DFT results

With DFT-r2SCAN, we obtain for substitutional sodium on the strontium site (Na(Sr)) in O8Sr6Ta (space group Fm-3m) (1/12 substitution) a D(E) averaged from about 0.4 eV below to about 0.4 eV above EF of 0.207 states/eV per atom.

Calculations on substitutional ruthenium on the copper site (Ru(Cu)) in triclinic CuO4W (1/4 substitution) with DFT-PBEsol (remark: not the ground state) yield a D(E) averaged from about 0.4 eV below to about 0.4 eV above EF of 0.434 states/eV per atom, a DOS spin polarization near EF of -61.49 %, a net magnetic moment of the simulation cell (spin only) of 3 μB and a maximum spin magnetic moment on a single atom of 0.839 μB.

With SG4, we obtain for Pt4V (space group C2/m) a D(E) averaged from about 0.4 eV below to about 0.4 eV above EF of 1.148 states/eV per atom.

With DFT-PBEsol, we obtain for AlCaGa2InIr (space group Pmma) a D(E) averaged from about 0.4 eV below to about 0.4 eV above EF of 0.274 states/eV per atom, a G_Hill of 44.24 GPa, an aggregate Young's modulus Y (VRH) of 112.4 GPa, an isotropic Poisson ratio (VRH) of 0.271, a polycrystalline longitudinal sound velocity of 4.342 km s⁻¹ and a polycrystalline transverse sound velocity of 2.434 km s⁻¹.

Calculations on neutral interstitial hydrogen (H(i)) in AgBa3O9Sb2 (space group P-3m1) (supercell of 45 atoms) with DFT-HSE06 (remark: doubtful: a missing or small moment may come from starting with too little spin, or none) yield a D(E) averaged from about 0.4 eV below to about 0.4 eV above EF of 0.143 states/eV per atom.

Calculations on substitutional indium on the gallium site (In(Ga)) (site 2 of 5) in Ba2CuGa7 (space group Cmm2) (1/21 substitution) with DFT-PBEsol (remark: doubtful) yield a D(E) averaged from about 0.4 eV below to about 0.4 eV above EF of 0.347 states/eV per atom.

With DFT-HSE06, we obtain for AlIn4Mg2Sn4Zn (space group I222) a D(E) averaged from about 0.4 eV below to about 0.4 eV above EF of 0.308 states/eV per atom.

Calculations on Bi substituting for Ge (site 1 of 2) in Pt2Ge (space group P31m) (1 in 18) with DFT-r2SCAN yield a D(E) averaged from about 0.4 eV below to about 0.4 eV above EF of 0.191 states/eV per atom.